DFT results

crystal & space group & system & method & remark & result \\
\hline
SC16 GaAs & Pa-3 & uniaxial strain ε = +1% along [001] & DFT (PBEsol) & - & ΔE vs. the undeformed cell 0.622 meV per atom; uniaxial tensile stress (negative in compression) 1.020 GPa \\
gahnite (ZnAl2O4) & - & -1.5% biaxial strain parallel to (001) & r2SCAN meta-GGA & - & ΔE vs. the undeformed cell 4.196 meV per atom; average in-plane stress (tensile positive) -4.620 GPa \\
orthorhombic Ba2SrO3 & Immm & uniaxial strain ∥ [010]: +3%, transverse dimensions constant & rigid-ion Morse (force field) & - & ΔE vs. the undeformed cell 6.888 meV per atom; uniaxial tensile stress (negative in compression) 3.531 GPa \\
tetragonal ordered Sn0.125Si0.875 & P-4m2 & +2.4% (001) biaxial strain, out-of-plane dimension fixed & GFN1-xTB (tight binding) & - & ΔE vs. the undeformed cell 13.47 meV per atom; average in-plane stress (tensile positive) 3.621 GPa \\
trigonal Pb2SnSe2Te & P-3m1 & +4.5% (10-10) biaxial strain, out-of-plane dimension fixed & r2SCAN meta-GGA & - & ΔE vs. the undeformed cell 38.98 meV per atom; average in-plane stress (tensile positive) 4.105 GPa \\
D022 NbAl3 & I4/mmm & -1.5% uniaxial strain along [100] & PET-OMat-S (machine-learned potential) & - & ΔE vs. the undeformed cell 1.934 meV per atom; uniaxial tensile stress (negative in compression) -2.564 GPa \\
tetragonal ordered PbSe0.25Te0.75 & P4/mmm & -3% biaxial strain parallel to (110) & MACE-MPA-0 (machine-learned potential) & - & ΔE vs. the undeformed cell 21.54 meV per atom; average in-plane stress (tensile positive) -3.670 GPa \\
hexagonal YSi2 & P6/mmm & uniaxial strain ε = +2.4% along [1-100] & HISS & doubtful & ΔE vs. the undeformed cell -3.364 meV per atom \\
thortveitite-type In2Si2O7 & - & uniaxial strain ε = +1% along [001] & PET-MAD-S 1.6 (machine-learned potential) & - & ΔE vs. the undeformed cell 0.543 meV per atom; uniaxial tensile stress (negative in compression) 1.471 GPa \\
tetragonal Ga2AlNP2 & I-4m2 & uniaxial strain ε = +3% along [001] & MS-PBEl & - & ΔE vs. the undeformed cell 4.523 meV per atom; uniaxial tensile stress (negative in compression) 3.136 GPa \\
tetragonal NaLi2AgI4 & I-42m & uniaxial strain ε = -3% along [110] & DFT (PBEsol) & - & ΔE vs. the undeformed cell 0.893 meV per atom; uniaxial tensile stress (negative in compression) -0.277 GPa \\
orthorhombic Ge2SiC & Pmm2 & -1.5% biaxial strain parallel to (001) & r2SCAN+D3(BJ)-ATM & doubtful: the k-mesh, or the interpolation on it, may be too coarse & ΔE vs. the undeformed cell 4.558 meV per atom; average in-plane stress (tensile positive) -3.139 GPa \\